Computed values

Within r2SCAN with half a core hole, an O atom (neighbours Ga at 1.86 Å (which has 4 O), Ga at 1.92 Å (5 O), Zn at 1.97 Å (4 O)) in amorphous In-Ga-Zn-O (In:Ga:Zn = 2:1:2) (defect-free, quenched sample 1, 1 eV broadening, energy scale calibrated to ZnO's measured peak) (remark: not checked against measurements; a learned potential made the glass) is found to have an O K-edge XAS cross section at the maximum of the sole peak of 1.28 Mb.